1. α-cristobalite SiO<sub>2</sub>(101) with a single-silanol surface concentration of 4.9 × 10¹⁴ cm⁻², reaction O-H* + SnEt4 → O-SnEt3* + C2H6 (first ligand exchange), simulation box cross-sectional area: 1.63 nm2: rev-vdW-DF2//r2SCAN+rVV10 (remark: not checked against measurements) adsorption energy before reaction (negative if bound) -0.60 eV, reaction energy (from the separated reactants to the separated products) -1.34 eV, reaction energy (from the separated reactants to the separated products, at the best site found) -1.42 eV, reaction energy (from the separated reactants to the adsorbed products, before desorption) -1.64 eV, desorption energy of the gaseous product 0.30 eV